HSE12s predicts that the (100) surface of Br2 Li4 O1 (space group #139) (7.8 Å thick film) has a calculated direct band gap of 5.474 eV.

r2SCAN+rVV10 gives the (11-20) surface of Cd1 Se2 Te1 Zn2 (space group #156) (4.2 Å thick film) a γ_surf of 0.38 J m⁻².

SCAN+rVV10 gives a nitrogen atom occupying a carbon lattice site (NC) in H3Sn2PCO3Cl2 (space group #2) (1 of 4 replaced) (remark: doubtful: it includes the strain energy of another functional's geometry) a substitutional energy of 1.09 eV.

PBEsol predicts that the (100) surface of Rh1 W1 (space group #51) (8.8 Å thick film) has a DOS near E_F (about ±0.2 eV) of 0.855 states/eV per atom.

r²SCAN predicts that a neutral missing oxygen atom (VO) (site 1 of 7) in Ca1 Cr1 O7 P2 (space group #2) (44-atom host supercell) (remark: not the ground state) has a calculated max. energy gap near E_F of 1.500 eV and a calculated HOMO-LUMO energy gap ΔE_HL of 1.500 eV.

GAM predicts that a silver atom occupying a copper lattice site (AgCu) in Cu1 Ir1 Mo6 (space group #200) (1 of 4 replaced) has a substitutional energy of 1.24 eV.

HSE06 gives a neutral missing germanium atom (VGe) (site 1 of 3) in Ca2 Ge4 Nb1 Pt3 (space group #115) (30-atom host supercell) a DOS near E_F (about ±0.4 eV) of 0.369 states/eV per atom.

HSE06 predicts that an antimony atom occupying a silicon lattice site (SbSi) in C1 Cr2 La2 Si2 (space group #139) (25% Sb doping) has a DOS near E_F (about ±0.4 eV) of 0.459 states/eV per atom.

r²SCAN predicts that Ir4 Nb3 Zn1 (space group #123) has an a-axis length of 2.890 Å, a c of 14.68 Å, a crystal density of 15.08 g/cm^3, an average nearest-neighbor distance ⟨d_NN⟩ of 2.722 Å and a shortest interatomic distance of 2.641 Å.

HSE06 predicts that Ti2V2Mn (space group I4/mmm) (remark: doubtful: it includes the strain energy of another functional's geometry) has a formation enthalpy of 0.19 eV atom⁻¹.

HSE06 gives a neutral missing carbon atom (VC) (site 2 of 3) in C3 Ge4 Si5 (space group #156) (36-atom cell, chemical potentials of the pure elements) (remark: doubtful: it includes the strain energy of another functional's geometry) an energy of formation of 1.57 eV.

r²SCAN gives an indium atom occupying a lead lattice site (InPb) (site 1 of 3) in Pb5 Sn1 Te6 (space group #164) (1 of 15 replaced) a calculated max. energy gap near E_F of 0.492 eV and a calculated HOMO-LUMO energy gap ΔE_HL of 0.000 eV.

r²SCAN predicts that Cl1 Mo3 Se7 Ta1 (space group #38) (closely spaced dopants) has a DOS near E_F (about ±0.4 eV) of 0.426 states/eV per atom.

r²SCAN gives a film, in (111) orientation, of Ga1 Rh3 (with a thickness of about 13 Å) a DOS near E_F (about ±0.2 eV) of 1.155 states/eV per atom.

HSE06 gives a sulfur atom occupying a phosphorus lattice site (SP) in Cu1 P1 Zr4 (space group #124) (1 of 4 replaced) a DOS near E_F (about ±0.4 eV) of 0.644 states/eV per atom.

PBEsol predicts that a neutral missing tin atom (VSn) in Cd1 Se4 Sn1 Zn1 (space group #82) (35-atom cell, chemical potentials of the pure elements) has an energy of formation of 3.63 eV.